ZrN in Fm-3m, cubic (fully relaxed (111)[1-10] shear deformation) was studied in DFT (PBEsol) (remark: the same calculation in r2SCAN missed its lab check), where its ideal shear strength (ISS) taken as the first peak in true stress equals 31.0 GPa.
Within HSE06 on r2SCAN geometries, GaSb in F-43m, cubic (fully relaxed (001)[110] shear deformation) (remark: the same calculation in r2SCAN missed its lab check) is found to have an ideal shear strength τ_max (estimated at the strain where the r2SCAN stress peaks) of 8.79 GPa.
Within r2SCAN meta-GGA, GaP in F-43m (in shear on (111) along [-1-12], other stresses relaxed) (remark: this method missed its lab check) is found to have an ideal shear strength (ISS) taken as the first peak in true stress of 14.1 GPa and a theoretical strength as a fraction of the shear modulus (τth/μ) of 0.297.
An ordered alloy formed by replacing 1 out of every 8 Ga atoms with Al in GaAs in F-43m, cubic (neutral Ga7AlAs8 supercell, space group F-43m, (111)[11-2] shear, all other stress components relaxed) was studied in DFT (PBEsol) (remark: not checked against measurements; another distortion may set in much earlier; earlier instabilities weren't tested), where its ideal shear strength (ISS) taken as the first peak in true stress equals 5.00 GPa, its shear strain (engineering) at peak stress equals 28 % and its change in ideal shear strength relative to the pure host equals -0.8 %.
Within DFT (PBEsol), ZrAl3 in I4/mmm (D023 structure, in shear on (001) along [010], other stresses relaxed) (remark: the same calculation in r2SCAN missed its lab check) is found to have an ideal shear strength (ISS) taken as the first peak in true stress of 14.2 GPa.
Within HSE06 on r2SCAN geometries, BP in F-43m, cubic (fully relaxed (111)[11-2] shear deformation) (remark: the same calculation in r2SCAN missed its lab check; another distortion may set in much earlier) is found to have an ideal shear strength τ_max (estimated at the strain where the r2SCAN stress peaks) of 29.2 GPa.
Within RPBE, SiO2 in P41212, tetragonal (α-cristobalite, shear on (010) along [100], other stresses relaxed) (remark: the same calculation in r2SCAN missed its lab check; in r2SCAN an instability sets in before the peak; the crystal gives way abruptly) is found to have an ideal shear strength (ISS) taken as the first peak in true stress of 16.1 GPa.
Al3Sc in Pm-3m, cubic (Cu₃Au-type, simple shear on the (110) plane in the [1-10] direction, other stress components relaxed) was studied in DFT (PBEsol) (remark: the same calculation in r2SCAN missed its lab check), where its ideal shear strength (ISS) taken as the first peak in true stress equals 9.59 GPa.
PtAl2 in Fm-3m, cubic (fluorite structure, hydrostatically compressed to 8 GPa then sheared on (001) along [110], all other stresses relaxed, zero strain and stress at the pressurized state) was studied in RPBE (remark: not checked against measurements; in r2SCAN an instability sets in before the peak), where its ideal shear strength (ISS) taken as the first peak in true stress equals 5.86 GPa and its shear strain (engineering) at peak stress equals 24.5 %.
CdS in P63mc, hexagonal (hexagonal wurtzite, shear plane (0001), shear direction [1-100], cell otherwise free to deform) was studied in r2SCAN meta-GGA (remark: this method missed its lab check), where its ideal shear strength (ISS) taken as the first peak in true stress equals 2.73 GPa and its theoretical strength as a fraction of the shear modulus (τth/μ) equals 0.184.
LiF in Fm-3m (in shear on (110) along [1-10], other stresses relaxed) was studied in RPBE (remark: the same calculation in r2SCAN missed its lab check; in r2SCAN an instability sets in before the peak), where its ideal shear strength (ISS) taken as the first peak in true stress equals 3.02 GPa.
Within r2SCAN meta-GGA, Mo2C in Pbcn (ζ-Fe2N-type structure, axes a < c < b, in shear on (010) along [001], other stresses relaxed) (remark: this method missed its lab check; in r2SCAN an instability sets in before the peak) is found to have an ideal shear strength (ISS) taken as the first peak in true stress of 19.8 GPa and a theoretical strength as a fraction of the shear modulus (τth/μ) of 0.132.
Within r2SCAN meta-GGA, RuSi in Pm-3m, cubic ((110)[001] shear at a constant hydrostatic pressure of 4 GPa, other stress components relaxed, stress and strain relative to the hydrostatic state) (remark: not checked against measurements; in r2SCAN an instability sets in before the peak) is found to have an ideal shear strength (ISS) taken as the first peak in true stress of 18.6 GPa and a shear strain (engineering) at peak stress of 28 %.
TiO2 in I41/amd (anatase structure, in shear on (001) along [010], other stresses relaxed) was studied in r2SCAN meta-GGA (remark: this method missed its lab check; in r2SCAN an instability sets in before the peak), where its ideal shear strength (ISS) taken as the first peak in true stress equals 6.62 GPa and its theoretical strength as a fraction of the shear modulus (τth/μ) equals 0.130.
TiB2 in P6/mmm, hexagonal (AlB2-type, (0001)[1-100] shear, other stress components relaxed) was studied in DFT (PBEsol) (remark: the same calculation in r2SCAN missed its lab check), where its ideal shear strength (ISS) taken as the first peak in true stress equals 48.4 GPa.
An ordered alloy with O on 1 of 8 N sites in AlN in P63mc (wurtzite structure, neutral Al8N7O cell of symmetry Cm, in shear on (10-10) along [-12-10], other stresses relaxed) was studied in r2SCAN meta-GGA (remark: not checked against measurements; the cell distorts with no load, and only one orientation of that was followed; earlier instabilities weren't tested), where its ideal shear strength (ISS) taken as the first peak in true stress equals 17.6 GPa, its shear strain (engineering) at peak stress equals 22.6 % and its change in ideal shear strength relative to the pure host equals -11.4 %.
ZnS in F-43m (in shear on (111) along [11-2], other stresses relaxed) was studied in DFT (PBEsol) (remark: the same calculation in r2SCAN missed its lab check; another distortion may set in much earlier), where its ideal shear strength (ISS) taken as the first peak in true stress equals 5.50 GPa.